Simulation summary

Calculations on Nb2O7Tl4 [P-3m1] with r2SCAN+rVV10 yield an atomic volume of 19.7 A^3/atom.
Calculations on Nb12SbSn3 [Pmmm] with r2SCAN meta-GGA yield a density of states at the Fermi energy of 1.43 per eV per atom.
Calculations on BrCu6O8Tl [Fm-3m] with r2SCAN meta-GGA yield a magnetization of 0.12 T and a spin polarization at the Fermi level of 77 %.
With r2SCAN+rVV10, we obtain for Ba3Zr2S6 [R-3c] a heat of formation of -2.23 eV/atom.
Calculations on Mo2Ti3V4 [C2/m] with r2SCAN meta-GGA yield a Ti 3d orbital occupancy per atom of 2.9, a mean energy of the filled titanium 3d states measured from the Fermi level of -1.40 eV, a V 3d orbital occupancy per atom of 3.9, a mean energy of the filled vanadium 3d states measured from the Fermi level of -1.45 eV, a Mo 4d orbital occupancy per atom of 5.5 and a mean energy of the filled molybdenum 4d states measured from the Fermi level of -2.01 eV.
Calculations on BrI2Li2Tl [P-4m2] with r2SCAN+rVV10 shifted to the HSE06 gap yield a no(589 nm) of 2.13 and a refractive index for 589 nm light polarised parallel to the c-axis of 2.12.
Calculations on CaLaPt10 [Pmmm] with r2SCAN meta-GGA (remark: metallic, and in good metals electrons carry most of the heat) yield a B/G of 2.46, a longitudinal wave velocity of 4.28 km/s, a shear wave velocity of 2.20 km/s, a mean acoustic wave velocity of 2.46 km/s, a Debye temperature (ΘD) of 277 K and a minimum lattice thermal conductivity κ_min of 0.69 W/m·K.
With r2SCAN+rVV10, we obtain for K2S3 [Cmc21] an elastic stiffness C44 of 11.4 GPa, an elastic stiffness C55 of 15.7 GPa and an elastic stiffness C66 of 14.7 GPa.